Crystal  Space group  System  Method  Remark  Result
triclinic LaNiCu11  P-1  neutral vacant Cu site (Va_Cu) (next to 8 Cu and 2 Ni), supercell of 26 atoms  r2SCAN meta-GGA  -  D(E) averaged from about 0.4 eV below to about 0.4 eV above EF 0.382 states/eV per atom
monoclinic ordered Bi2Te0.5Se2.5  Cm  -  r²SCAN+rVV10  -  hole effective mass mh* harmonically averaged over directions 0.336 mₑ
orthorhombic Ca2AuGa  Amm2  (010) face, thickness t = 8.2 Å  HSE06 hybrid DFT  -  calculated VBM–CBM gap 0.0 eV
cubic Co2ZnSi  Fm-3m  (110) face, thickness t = 7.9 Å  DFT-LDA  -  D(E) averaged from about 0.2 eV below to about 0.2 eV above EF 0.768 states/eV per atom
tetragonal MgY2CoC  P4/mmm  Pd atom occupying a Co lattice site (Pd_Co), substituted fraction x = 1/6  DFT (PBEsol)  -  D(E) averaged from about 0.4 eV below to about 0.4 eV above EF 0.627 states/eV per atom
trigonal ordered GaSe0.375S0.625  P3m1  neutral S antisite on the Se site (S_Se) (site 3 of 3), vs. pure elements, 48 atoms/cell  r²SCAN+rVV10  doubtful: it includes the strain energy of another functional's geometry  E_form -0.4 eV
tetragonal MnNi2Cu  I4/mmm  (100) face, thickness t = 5.4 Å  DFT (PBEsol)  -  total magnetic moment per atom 1.2 μ_B/atom
Cu2BSe3  Cmc21  -  BEEF-vdW  doubtful: it includes the strain energy of another functional's geometry  formation enthalpy -0.1 eV/atom
orthorhombic LaBi2Sb2  Cmcm  -  HISS  -  D(E) averaged from about 0.2 eV below to about 0.2 eV above EF 0.394 states/eV per atom
orthorhombic VMo2TaS8  Imm2  neutral Ta antisite on the Mo site (Ta_Mo), supercell of 24 atoms  rVV10  doubtful: the cell isn't fully relaxed  D(E) averaged from about 0.4 eV below to about 0.4 eV above EF 0.390 states/eV per atom; electron spin polarization in an energy window around EF -12.92 %; total spin magnetic moment of the cell 3.373 μ_B; maximum site-projected spin moment 1.027 μ_B
WAlO4  C2/m  Ir substituting for W, 1 in 6  HSEsol  -  calculated largest energy gap near the Fermi level 1.576 eV; calculated energy gap between occupied and unoccupied states 1.576 eV; total spin magnetic moment of the cell 1 μ_B; maximum site-projected spin moment 0.503 μ_B
orthorhombic MgCd2S3  Cmc21  (010) face, thickness t = 10.6 Å  WC  -  ionization potential 6.0 eV
Pd8PtTe6  Pm  middle pair  r²SCAN+SOC  -  D(E) averaged from about 0.4 eV below to about 0.4 eV above EF 0.521 states/eV per atom
MgTi3O6  -  (11-20) slab, thickness ≈ 8 Å, indices referred to the ordered cell, C substituted for the outermost O  HSE06 hybrid DFT  -  electron affinity (EA) 4.3 eV
tetragonal Ba2Zn  I4/mmm  -  HSE06 hybrid DFT  -  D(E) averaged from about 0.4 eV below to about 0.4 eV above EF 0.852 states/eV per atom
SbS  P-3m1  Bi substituting for Sb (site 2 of 3), 1 in 18  rVV10  -  calculated energy gap between occupied and unoccupied states 0.000 eV